Simulation summary

S1 Zr2 [No. 194], under uniaxial strain of +1.5% in the [0001] direction by DFT (r2SCAN) → mean transverse strain ε_trans -0.430 %
HfZr2GeO8 [C2/m] by DFT (PBEsol) → bulk modulus 214 GPa
Al2 Ni1 [No. 71] by DFT-LDA → volume 13.5 Å³/atom
Ag2 Cd1 S4 Zr1 [No. 121], -1.5% biaxial (100) strain at constant perpendicular cell length by DFT (r2SCAN) (remark: without LO-TO splitting) → highest-frequency Γ mode without LO–TO splitting 370 cm^-1
Mg4 Pb1 S3 Se2 [No. 12] by DFT-LDA → hole effective mass m_h* harmonically averaged over directions 0.415 m_e
Zr3NbAl2C2 [P3m1] by revTPSS → average DOS within approximately ±0.2 eV of the Fermi level 0.375 states/eV per atom
Cu1 Nb4 [No. 12] by DFT-LDA → average DOS within approximately ±0.2 eV of the Fermi level 0.997 states/eV per atom
hexagonal VB2, [0001], [1-100] shear strain component = +3% by PET-MAD-S 1.6 (machine-learned potential) (remark: without LO-TO splitting) → highest-frequency Γ mode without LO–TO splitting 901 cm^-1
Cu1 Pt1 Zr6 [No. 200] by HISS → volume 20.2 Å³/atom
Mo1 N1 Zr1 [No. 129] by hybrid DFT (HSE06) → average DOS within approximately ±0.2 eV of the Fermi level 0.310 states/eV per atom, isotropic shear modulus μ (Hill approximation) 157.4 GPa, modulus of elasticity (Hill average) 395.1 GPa, second-order elastic constant C11 515.7 GPa, second-order elastic constant C12 149.8 GPa, second-order elastic constant C13 155.4 GPa
Ge1 S1 Se1 [No. 9] by optB88-vdW → volume 25.8 Å³/atom
Be1 Bi4 Cd1 Si2 [No. 82] by DFT (PBEsol) → bulk modulus 46 GPa
ordered In2Se1.5S1.5 [No. 8] by r2SCAN+D3(BJ)-ATM → ΔH_mix relative to In2S3 (Cm) and In2Se3 (Cm) 6.182 meV atom⁻¹
Ga1 Hf1 Mo1 Zr1 [No. 99] by DFT (r2SCAN) → (ρλ)_ab 11.69 10⁻¹⁶ Ω m², ρλ along the c-axis 22.69 10⁻¹⁶ Ω m²
ordered BiSeI0.5Br0.5 [No. 6] by MACE-MPA-0+D3(BJ) (machine-learned potential) → bulk modulus 24 GPa
Pb1 Se5 Sr4 [No. 87] by rev-vdW-DF2 → E_f -1.84 eV atom⁻¹